First-principles data

polar orthorhombic (Pca21) HfO2 with Gd on 6.25% of the cation sites, Ti on 3.12% of the cation sites and compensating vacancies on 1.56% of the O sites, stress-free, one quasi-random Hf29Gd2TiO63 cell by r2SCAN+rVV10 => average clamped static dielectric constant 22.5, ε_11^S (static, a = long axis) 19.3, constant-strain static dielectric constant, b-axis component 23.5, ε_cc(0) at fixed strain, c being the polar axis 24.6
Be-doped rock-salt MgO (4 Be replacing Mg in 16 formula units), one quasi-random cell, (111) film at +1% biaxial strain, space group P1, pseudocubic axes a ≤ b ≤ c, single domain at 0 K and fixed strain by DFT (LDA) (remark: the same calculation in r2SCAN+rVV10 missed its lab check; for one orientation of the dopants; r2SCAN+rVV10 misses the rise in permittivity seen in real (Be,Mg)O films) => orientationally averaged static dielectric constant 9.95, out-of-plane static dielectric constant 9.31, static κ along the a axis 9.64, static ε_r along b 10.0, static k value in the c direction 10.2
Ga,F-codoped t-Hf₀.₅Zr₀.₅O₂ (P42/nmc) with 6.25% Ga on the cation sublattice and 3.12% F on the anion sublattice, 0 GPa, Hf₁₅Zr₁₅Ga₂O₆₂F₂ quasirandom supercell, single configuration by DFT-r2SCAN (remark: the same calculation in r2SCAN+rVV10 missed its lab check; the tetragonal cell is distorted, and is tetragonal only on average; the cell is held, and may deform if free) => average clamped static dielectric constant 39.6, lowest principal static κ at fixed strain 18.7, intermediate principal value of the clamped static dielectric tensor 42.2, highest principal static k value at fixed strain 57.8
P21/c ZrO₂ with 6.25% of the cations replaced by Ce, in-plane cell vectors of the polar phase's (111) plane scaled by -3% biaxial strain, own orientation of lowest energy, one special quasi-random Zr₃₀Ce₂O₆₄ cell by DFT (LDA) (remark: not checked against measurements) => average clamped static dielectric constant 21.1, ε_r,⊥ (static, clamped), long axis ~55° and twofold axis ~55° to the film's normal, normal within its acute angle 22.5, average high-frequency dielectric constant ε_∞ 5.54, lowest principal static κ at fixed strain 17.0, intermediate principal value of the clamped static dielectric tensor 21.3, highest principal static k value at fixed strain 24.9
Hf₀.₅Zr₀.₅O₂:Sc (18.8 cat%) in the monoclinic P21/c phase with compensating V_O on 4.69% of sites, 0 GPa, Hf₁₃Zr₁₃Sc₆O₆₁ quasirandom supercell, single configuration by DFT-r2SCAN => average clamped static dielectric constant 18.0, lowest principal static κ at fixed strain 15.9, intermediate principal value of the clamped static dielectric tensor 18.5, highest principal static k value at fixed strain 19.6
iron-doped Hf₀.₅Zr₀.₅O₂ in the polar Pca2_1 phase, Fe on 12.5% of cation sites with compensating V_O on 3.12% of O sites, 0 GPa, Hf₁₄Zr₁₄Fe₄O₆₂ quasirandom supercell, single configuration by DFT-HSE06 => average clamped static dielectric constant 24.4, ε_11^S (static, a = long axis) 20.2, constant-strain static dielectric constant, b-axis component 24.6, ε_cc(0) at fixed strain, c being the polar axis 28.5
tetragonal (P42/nmc) Hf0.5Zr0.5O2 with Ce on 6.25% of the cation sites, stress-free, one quasi-random Hf15Zr15Ce2O64 cell by r2SCAN+rVV10 (remark: this method missed its lab check; functionals disagree widely) => average clamped static dielectric constant 58.6, lowest principal static κ at fixed strain 19.1, intermediate principal value of the clamped static dielectric tensor 74.9, highest principal static k value at fixed strain 81.8
P42/nmc tetragonal HfO₂, Gd on 12.5% of cation sites, compensating O vacancies on 3.12% of O sites, in-plane cell vectors of the polar phase's (001) plane scaled by 0% biaxial strain, own orientation of lowest energy, one special quasi-random Hf₂₈Gd₄O₆₂ cell by DFT-r2SCAN (remark: the same calculation in r2SCAN+rVV10 missed its lab check; the tetragonal cell is distorted, and is tetragonal only on average) => average clamped static dielectric constant 25.2, static permittivity normal to the film at fixed strain, with its fourfold axis in the film's plane 28.6, lowest principal static κ at fixed strain 19.0, intermediate principal value of the clamped static dielectric tensor 27.1, highest principal static k value at fixed strain 29.4